Computed values

compound	symmetry	theory	remark	net moment [μB/atom]	experimental value
Ta<sub>2</sub>Fe<sub>3</sub>Ga	P6<sub>3</sub>/mmc	r2SCAN	-	0.0	-
Li<sub>9</sub>Nb<sub>14</sub>S<sub>28</sub>	P-1	r2SCAN	-	0.0	-
TiNb<sub>4</sub>In	Amm2	r2SCAN	-	0.0	-
Ba<sub>6</sub>Sb<sub>3</sub>O<sub>2</sub>	I4/mmm	r2SCAN	-	0.0	-
Fe7Re(PO4)8	Pm	r2SCAN+U	the magnetic order is undecided	0.0	-
Hf<sub>5</sub>Sn<sub>2</sub>	C2/m	r2SCAN	-	0.0	-
Sr7CaNb16O32	Cm	r2SCANh	-	0.0	-
Ba24Zr5VO36	P-1	r2SCAN	the magnetic order is undecided	0.0	-
1T-TiTe<sub>2</sub>	-	r2SCAN+D4	-	0.0	-
Ba<sub>15</sub>MnSn<sub>8</sub>Te<sub>24</sub>	P1	HSEsol	the magnetic order is undecided	0.1	-
Fe<sub>2</sub>WO<sub>6</sub>	Pbcn	r2SCAN	-	0.0	-
LiCaAlF<sub>6</sub>	P-31c	r2SCAN+rVV10	-	0.0	-
La<sub>4</sub>YIrSb<sub>2</sub>	Pnma	r2SCAN	the magnetic order is undecided	0.0	-
PrY<sub>15</sub>Mo<sub>16</sub>O<sub>48</sub>	Cm	r2SCAN+U	4f moments left out	0.0	-
Cd<sub>7</sub>Si<sub>8</sub>BiAs<sub>4</sub>P<sub>12</sub>	P1	r2SCANh	-	0.0	-
Co6Ge2B	Amm2	r2SCAN	-	0.0	-
K<sub>3</sub>Ta(O<sub>2</sub>)<sub>4</sub>	I-42m	r2SCAN+rVV10	-	0.0	-
Cr3Te4	C2/m	r2SCAN	-	1.4	saturation moment per atom = 0.986 μB (monoclinic)
Mg<sub>3</sub>Fe<sub>3</sub>(AsO<sub>4</sub>)<sub>4</sub>	P2<sub>1</sub>/c	r2SCAN+U	-	0.0	-
AlSiP<sub>3</sub>	Pnma	r2SCAN	-	0.0	-
half-Heusler ScPtSb	F-43m	r2SCANh	-	0.0	-
Pr<sub>3</sub>Si<sub>2</sub>	P4/mbm	r2SCAN	4f moments left out	0.1	-
Ni<sub>3</sub>(BO<sub>3</sub>)<sub>2</sub> kotoite	-	r2SCAN+U	-	0.0	-
C<sub>18</sub>F<sub>16</sub>	P-1	r2SCAN+rVV10	-	0.0	-
SrIn6	P4/nbm	r2SCAN+rVV10	-	0.0	-
PtSi	P4/nmm	r2SCAN	-	0.0	-
Sr<sub>4</sub>Ti<sub>3</sub>IrO<sub>12</sub>	P4/m	HSE06	-	0.0	-
CrTe<sub>7</sub>S<sub>7</sub>O<sub>29</sub>(SO<sub>3</sub>)	P1	r2SCAN	the magnetic order is undecided	0.0	-
BaSrCo2O6	P-6m2	r2SCAN	the magnetic order is undecided	0.2	-
OsCu<sub>48</sub>Sn<sub>15</sub>	Fmm2	r2SCAN	-	0.0	-
BiTeBr	P3m1	HSE06+D3	-	0.0	-
NaSbO<sub>2</sub>	C2/c	r2SCAN	-	0.0	-